Calculated properties

elementary step SiH₂I₂* → SiHI₂* + H* on the Si termination of Mo₃Si(110) at 7.4 nm⁻² Br precoverage, in-plane cell area 1.35 nm² | optB88-vdW//rev-vdW-DF2 (remark: not checked against measurements; the layer rearranges into a higher form than its reference, and a lower one may exist; an adsorbed state may be short-lived) | reaction energy (each species adsorbed separately) 0.90 eV
Ge, point defect Hg_Ge, at the measured lattice, charge 0, spin 1, about C3v symmetry, nucleus: Ge with 4 Ge at 2.45 Å, 6.19 Å from the atom with the most spin, mean of 6 alike | PBEsol on HSE06 geometries (remark: the ground state is unsure; probably depends on the cell's size; sensitive to the k-mesh) | net spin on the atom (in its Voronoi cell) 0.029 electrons
(100)-oriented orthorhombic Hf₀.₅Zr₀.₅O₂ on amorphous Al₂O₃, Hf atom (bonded to 6 O at 2.08 to 2.34 Å; 2.1 Å from the defect's centre; 1.1 Å into the orthorhombic Hf0.5Zr0.5O2 from the interface) at an O vacancy (charge -1; spin moment 1 μB; at the interface) in a stack | PBEsol ΔSCF on HSE06 geometries (remark: atoms' shifts narrowly missed their lab check; one small model of the interface; the alloy is an ordered stand-in; includes a move of the unpaired electrons, which photoemission may not show; the frozen core made Hf's shifts 21% too large in test molecules) | final-state (screening) part of the Hf 4f shift (relative to the same atom without the defect) -0.71 eV
hexagonal Os (P6₃/mmc), Ti solute | optB86b-vdW on r²SCAN geometries (remark: the same calculation in r2SCAN missed its lab check on differences between solutes) | equilibrium activation energy of diffusion by vacancies, from its most stable site 6.32 eV
P diffusion along the coincidence interface of Rh(111) with N-terminated TiN(111), matched at 16:13 surface cells, rotated by 13.9°, TiN strained by -0.4% and -0.4% | r²SCAN (remark: this method missed its lab check; an idealized interface) | energy of the substitutional P above the most stable state of P there 0.00 eV | energy of the pair of substitutional P and a vacancy on Rh sites above the most stable state of P there 0.12 eV
the reaction H2* → 2 H* on Ru(0001) precovered with 2.5 (MeCp) per nm², 1.59 nm² cell | RPBE//rev-vdW-DF2 (remark: not checked against measurements; an adsorbed state may be short-lived) | reaction energy (each species adsorbed separately) -0.80 eV
ferroelectric Pca2_1 Hf₀.₅Zr₀.₅O₂(001) film sandwiched between Au(111) electrodes under short-circuit conditions, 8 cation planes thick, ordered alloy, fcc Au strained to fit the film, abrupt single-domain model, polarization counted from cubic fluorite, polarized from bottom to top, with one O moved from the film's outermost layer into the electrode at the bottom interface, one per 79 Å², neutral cell | r²SCAN+rVV10 (remark: this method missed its lab check; an electrode reconstructed; includes a change in the film far from the defect) | energy to move that O into the electrode 3.45 eV
monoclinic HfO2 (P21/c), F on O's site next to In on Hf's site, charge -1, spin 1/2, on the O site with 3 Hf at a mean 2.08 Å, about C1 symmetry, nucleus: O with 2 Hf at 2.01 to 2.02 Å and 1 In at 2.29 Å, 2.29 Å from the atom with the most spin | HSE (remark: this charge is never the stable one) | isotropic ¹⁷O hyperfine coupling a -41.7 MHz | axial ¹⁷O hyperfine coupling b (A∥ = a + 2b) -4.89 MHz | quadrupole coupling eQVzz/h of ¹⁷O 0.99 MHz | field-gradient asymmetry η 0.48 | net spin on the atom (in its Voronoi cell) 0.041 electrons | net s spin on the atom (in its PAW sphere) 0.005 electrons
ZrO₂ (Pca2₁), film orientation (101), +3% biaxial strain, lowest unconstrained path located for switching 32 formula units | DFT-LDA (remark: not checked against measurements) | switching barrier 10.0 meV per formula unit
amorphous In-Ga oxide (In:Ga = 1:1), In atom (neighbours O at 2.01, 2.12, 2.13, 2.23 and 2.27 Å; nearest metal Ga at 3.37 Å; 2.29 Å from the defect) at an O vacancy (charge +2; the missing O was bonded to 3 In and 1 Ga; nearest metals In at 2.1 Å, Ga at 2.2 Å, In at 2.3 Å, In at 2.6 Å and Ga at 3.4 Å) | LAK ΔSCF on r²SCAN geometries (remark: not checked against measurements; a learned potential made the glass; without the cell's charged background, about 0.2 eV higher per unit of positive charge) | core-level In 3d binding-energy shift (relative to its element's mean in the defect-free film) 0.31 eV
product complex of the gas-phase reaction MoO2(acac)2 + Si(NH2)3 → MoO(acac)2 + Si(O)(NH2)3, doublet; second reactant: a molecular model of a K centre, which is a threefold Si with an unpaired electron; surface modeled: silicon nitride; acac: acetylacetonate | PW6B95-D3(BJ)//ωB97X-D3(BJ) (ωB97X-V for some structures) (remark: not checked against measurements) | enthalpy at 298 K relative to the separated reactants -354.3 kJ/mol
a free-standing (101) film of 6 cation layers cut from tetragonal (P42/nmc) ZrO2, indexed on a 3.6 × 3.6 × 5.2 Å cell, with 2 H2O taken up on each face, doped with 1 La for Zr and 1 interstitial H per 45 Å² cell, dopants in the second cation layer | one-shot HSE06 on r²SCAN+rVV10 orbitals and geometries (remark: not checked against measurements) | solution energy (taking up hexagonal La2O3 and H2O and giving off monoclinic ZrO2) -0.391 eV per La
wurtzite GaN (0001) slab model (space group P63mc, 7 cation layers, no substrate), 2×2 slab, 3 OH⁻ on the positive face and 3 H⁺ on the negative face, 1 In on the Ga sublattice per 35 Å² cell, in the outermost cation layer next to the H⁺-covered face | PBEsol on r²SCAN+rVV10 geometries (remark: the same calculation in r2SCAN+rVV10 missed its lab check) | segregation energy from the film's middle (negative if favorable) 0.012 eV per In
non-crystalline Ga₂O₃, O atom (bonded to 3 Ga; 2.36 Å from the defect) at an O vacancy with one H 2.6 Å away (charge -1; as H on metal; the missing O was bonded to 4 Ga; the metals nearest to the vacant site are Ga at 1.5 Å, Ga at 1.8 Å, Ga at 2.3 Å, Ga at 2.3 Å and Ga at 3.3 Å) | HSE06 on r²SCAN geometries (remark: such values missed their lab check; a learned potential made the glass; metals trap two of the electrons) | quadrupole coupling C_Q of ¹⁷O 4.50 MHz
gaseous AlMe2(NiPr2), name: (diisopropylamido)dimethylaluminium | G0W0@ωB97X-D3(BJ)//ωB97X-D3(BJ) | binding energy of occupied level 1 (counted from the highest, with levels of like energy grouped) 8.2 eV
SiHCl₃* dissociation to SiCl₃* + H* on the (10-12) face of Si-terminated TaSi₂ carrying 3.9 N(CH₃)₂ per nm², in-plane cell area 1.53 nm² | harmonic transition-state theory on RPBE//rev-vdW-DF2 (remark: the barrier may be too low, as DFT didn't follow the whole path; may be too fast, as any rise to the separated fragments isn't counted; the reactant is unbound in this method, so this means little) | log10 of the forward rate constant in s⁻¹ (200 °C) -6.6 | log10 of the forward rate constant in s⁻¹ (300 °C) -3.2 | log10 of the forward rate constant in s⁻¹ (400 °C) -0.9
W-O bond breaking by H₃PO₄(aq) in WO₃ modeled as a WO₂(OH)-OWO₂OH cluster, no further explicit solvent waters, etchant at 1 M, metal binds the new group first | PBE0-D3(BJ)/SMD//B3LYP-D4 (remark: this method missed its lab check; in ωB97M-V/SMD it lies below a neighboring minimum, so is no barrier from that side; includes the metal's uptake of water; the metal may hold too few waters; forms with a further bridge, which can be much lower, were left out) | Gibbs energy of the third transition state relative to the separated reactants (W-O breaks, 25 °C) 3.4 kJ/mol
antimonselite (Sb₂Se₃), point defect Moᵢ, μ_i = μ_i(pure element) for every species | rev-vdW-DF2 with HSE06 band edges (remark: a lower state may be missing; not checked against measurements) | formation energy with Fermi level in mid gap 1.22 eV | most stable charge with Fermi level in mid gap 3 e
step in which adsorbed Hf(NH)F₄ and adsorbed H react to give adsorbed Hf(NH)F₃ and adsorbed HF on Hf/N-terminated HfN(100) | optB88-vdW//rev-vdW-DF2 (remark: the same calculation in rev-vdW-DF2 missed its lab check; freeing the products takes more than this barrier; only an estimate, as no saddle converged; a reactant or product has no intact minimum) | activation barrier from the separately adsorbed reactants 3.15 eV
bare TiN(111), ending in Ti, surface Ti atom (bonded to 3 N, and to O and Ru of the adsorbate; 0.2 Å above the adsorbate-free surface's top heavy atom) beside reacted RuO4 (split into Ru (on Ti) and 4 × O (on Ti)), surface coverage 1.08 nm⁻² | r²SCAN ΔSCF on r²SCAN+rVV10 geometries (remark: its lab check passed, but had no case like this; its calibration, in a metal, may not carry over; other products may be lower) | core-level Ti 2p3/2 binding energy (from the Fermi level, calibrated to one measured line) 454.66 eV
polar orthorhombic (Pca21) HfO2 with Y on 3.12% of the cation sites and H on 1.56% of the anion sites, stress-free, one quasi-random Hf31YO63H cell | HSE | mean static permittivity (at fixed strain) 20.7 | static permittivity along the long axis a (at fixed strain) 18.2 | static permittivity along b (at fixed strain) 22.2 | static permittivity along the polar axis c (at fixed strain) 21.6
AlN(10-10), with one F on each top Al and one H on each top N, Hf atom (bonded to 4 N, and to 2 F of the surface) of intact adsorbed Hf(NMe2)4, surface coverage 1.08 nm⁻² | HSE06 ΔSCF on r²SCAN+rVV10 geometries (remark: its lab check passed, but had no case like this; its calibration, in a metal, may not carry over; less sure for a transition metal in a compound) | core-level Hf 4f7/2 binding energy (from the vacuum level of the adsorbate-free surface, calibrated to one measured line) 21.61 eV
interstitial La in amorphous GeO₂, q = +1, average of the lowest-energy sites of the cells | r²SCAN (remark: this method missed its lab check; a learned potential made the glass) | distance from La to its nearest atom 2.12 Å
TiAlN2 (I41/amd), Cd on Al's site, an ordered alloy | PBEsol on r²SCAN geometries (remark: not checked against measurements) | solution energy (against bulk Cd and bulk Al) 4.81 eV